First-principles data

compound & symmetry & functional & result \\
\hline
α-Zr$_2$O$_9$P$_2$ & - & r2SCAN meta-GGA & hole mass (along b) 1.9 m_e; hole mass (at 13° from a) 8.7 m_e; hole mass (at 13° from the normal to the ab plane) 22 m_e \\
Tl2MnHf2S6 & C2/m & r2SCAN meta-GGA & hole mass (at 6° from [101]) 1.4 m_e; hole mass (along b) 3.6 m_e; hole mass (at 7° from [10−1]) 4.6 m_e \\
rubidium cadmium indium fluoride (RbCdInF$_6$) & Imma, no. 74 & r2SCAN meta-GGA & hole mass (along a) 1.0 m_e; hole mass (along c) 3.8 m_e; hole mass (along b) 5.8 m_e \\
strontium silver uranium sulfide (Sr$_2$AgUS$_5$) & Cmc2$_1$, no. 36 & r2SCAN+rVV10 & hole mass (along c) 1.2 m_e; hole mass (along a) 2.6 m_e \\
manganese chromium niobium oxide (MnCrNbO$_6$) & P4$_2$nm, no. 102 & r2SCAN+U & hole mass (in the ab plane) 4.3 m_e \\
cesium cerium oxide (Cs$_2$CeO$_3$) & Cmc2$_1$, no. 36 & r2SCAN meta-GGA & hole mass (along c) 3.2 m_e; hole mass (along a) 10 m_e; hole mass (along b) 12 m_e \\
K3Tl4InBr8 & R-3m & r2SCAN+rVV10 & hole mass (in the ab plane) 0.38 m_e; hole mass (along c) 0.36 m_e \\
cesium platinum mercury hydride (Cs$_2$PtHgH$_6$) & P-3m1, no. 164 & r2SCAN meta-GGA & hole mass (in the ab plane) 3.8 m_e; hole mass (along c) 0.46 m_e \\
wurtzite-stannite ZnCu$_2$SiS$_4$ & - & r2SCAN meta-GGA & hole mass (along a) 0.56 m_e; hole mass (along c) 2.0 m_e; hole mass (along b) 3.0 m_e \\
Cr3Ti(PO4)6 & P1 & r2SCAN+U & hole mass (at 29° from the normal to the ac plane) 7.4 m_e; hole mass (at 12° from the normal to the ab plane) 10 m_e; hole mass (at 11° from a) 13 m_e \\
C$_{10}$H$_{10}$F$_2$O$_6$ & P-1, no. 2 & r2SCAN+rVV10 & hole mass (at 18° from a) 4.9 m_e; hole mass (at 18° from b) 7.8 m_e; hole mass (at 10° from the normal to the ab plane) 15 m_e \\
Cu6OF11 & P1 & r2SCAN meta-GGA & hole mass (at 4° from a) 5.5 m_e; hole mass (at 14° from the normal to the ac plane) 38 m_e \\
lithium calcium bromide (LiCaBr$_3$) & P2$_1$/m, no. 11 & r2SCAN+rVV10 & hole mass (along c) 1.0 m_e; hole mass (along b) 2.3 m_e; hole mass (normal to the bc plane) 5.6 m_e \\
Ca3Fe2O6 & I4/mmm & r2SCAN+U & hole mass (in the ab plane) 0.92 m_e \\
Cu2O(SeO4) & C2/m & r2SCAN meta-GGA & hole mass (at 3° from the normal to the bc plane) 11 m_e; hole mass (along b) 14 m_e; hole mass (at 3° from c) 26 m_e \\
tin vanadium chloride (Sn$_2$VCl$_6$) & P2$_1$/c, no. 14 & r2SCAN+U+rVV10 & hole mass (along a) 24 m_e; hole mass (along b) 34 m_e \\